Calculated properties

## C15 TiCo2 (Fd-3m)
GAM results
mean density of states in a window of roughly ±0.4 eV centred on EF: 1.547 states/eV per atom

## CsAgRuBr3Cl3 (P1)
DFT (r2SCAN) results
net magnetization: 0.22 μB per atom

## Sr4NbSb3O14 (Cm)
SOGGA11 results
remark: doubtful
hole effective mass mh* harmonically averaged over directions: 1.820 mₑ

## ordered TiTa2.5Nb0.5 (I4/mmm), neutral antisite Ta on the Nb sublattice, 32-atom host supercell
DFT (r2SCAN) results
mean outward relaxation of the nearest neighbours around the defect: 0.015 Å
largest atomic shift in the host crystal: 0.032 Å

## Bi2Pt2O7 (Fd-3m), Cr incorporated on the Pt sublattice, site fraction 1/8
hybrid DFT (HSE06) results
remark: doubtful: the moment doesn't fit the electron count, so bands are partly filled on this k-mesh
calculated width of the largest electronic gap close to EF: 1.757 eV
calculated HOMO-LUMO energy gap ΔEHL: 0.000 eV
net spin magnetization integrated over the cell: 2.248 μ_B
highest spin moment of any atom: 2.704 μ_B

## Ni8Cu3 (C2/m)
EAM (force field) results
K0: 176 GPa

## Nb3WSe8 (Cm)
HISS results
calculated band gap: 0.00 eV

## NaTaO3 (Cmcm), neutral Ta-on-Na antisite (4-fold site), 40-atom cell
mBJ results
remark: doubtful: the moment doesn't fit the electron count, so bands are partly filled on this k-mesh
net spin magnetization integrated over the cell: 1.778 μ_B
highest spin moment of any atom: 1.506 μ_B